DFT results

According to DFT-r2SCAN, gallium-site lead (PbGa) (8-fold site) in Ga₃La₂PdPt₄ [No. 21] (1 in 9) has a substitution energy of 0.49 eV.
According to DFT-PBEsol, HoAu2 [I4/mmm] (remark: doubtful) has a DOS near EF (about ±0.2 eV) of 1.454 states/eV per atom, an average band velocity magnitude at EF of 1.900 10⁵ m/s and a degree of spin polarisation around EF of -78.16 %.